Calculated properties

zinc-blende GeSi, silicon interstitial, an ordered alloy, charge +2, Td symmetry, atom: the defect's Si, with 4 Si and 6 Ge as neighbours by r²SCAN (remark: further local modes may be missing) => on-site IFC along the stiffest principal axis (rest of the lattice fixed) 5.67 eV/Å², on-site IFC (intermediate axis, other atoms fixed) 5.63 eV/Å², on-site force constant along the softest direction (all other atoms fixed) 5.58 eV/Å²
wurtzite gallium mononitride, vacancy–hydrogen complex (V_Ga–H_i), charge -1, C1 but nearly Cs symmetry, atom: the defect's H, with 1 N as neighbours by r²SCAN => on-site IFC along the stiffest principal axis (rest of the lattice fixed) 37.2 eV/Å², on-site IFC (intermediate axis, other atoms fixed) 3.89 eV/Å², on-site force constant along the softest direction (all other atoms fixed) 3.37 eV/Å², H − D isotopic difference in harmonic zero-point vibrational energy (ZPVE) 91 meV